{"formula": "ordered Mg0.5Zn0.5O", "sg": "R3m, rhombohedral", "case": "(11-20) face, film thickness 8.1 Å", "xc": "HSE06@PBE", "calculated bandgap [eV]": 3.67, "expt.": "Mg0.5Zn0.5O (alloy): band gap 4.5 eV (film)"}
{"formula": "cotunnite-type S2Th", "case": "(001) face, film thickness 17.1 Å", "xc": "HSE03", "calculated bandgap [eV]": 1.94}
{"formula": "tantalum vanadium oxide TaVO5", "sg": "P21/m, monoclinic", "case": "(010) face, film thickness 3.7 Å", "xc": "PBE+U", "calculated bandgap [eV]": 2.07}
{"formula": "HgTe", "sg": "I-4m2", "xc": "LDA", "calculated bandgap [eV]": 0.00, "expt.": "HgTe (phase not stated): band gap 0.0 eV (zero-gap material)"}